Calculated properties

1. TaAu5 (P-62m): RPA@r2SCAN E_form 0.00 eV/atom
2. Ag6Ni (I4/mmm): HSE06 (remark: doubtful: the cells may differ in a second way, such as a distortion that only some of them made, so their differences needn't come from the stated change) E_form 0.11 eV/atom
3. VMoP2 (P3m1): LDA (remark: doubtful: it includes the strain energy of another functional's geometry) E_form -0.82 eV/atom
4. NiZr2Si2 (Immm): PBEsol E_form -0.97 eV/atom
5. AlIn3P2Sb2 (Amm2): PET-OMat-S (machine-learned potential) E_form -0.17 eV/atom
6. Al4TiIr3 (P2/m): PBEsol (remark: doubtful: it relaxed to a cell whose proportions differ from the given one's by over 8%) E_form -0.74 eV/atom
7. Sn2MnIn2S6 (C2/m): PBEsol E_form -0.48 eV/atom
8. In4As3Sb (R3m): r2SCAN+rVV10 (remark: doubtful: it includes the strain energy of another functional's geometry) E_form -0.30 eV/atom
9. Fe3Pt (P4/mmm): PET-OMat-S (machine-learned potential) E_form -0.08 eV/atom
10. Ti2SiGeO8 (I-4m2): SCAN+rVV10 E_form -2.85 eV/atom
11. Co3ZrHf2 (P4/mmm): LDA (remark: doubtful) E_form -0.39 eV/atom
12. Ga5As2Sb3 (I-4m2): HSE06 E_form -0.31 eV/atom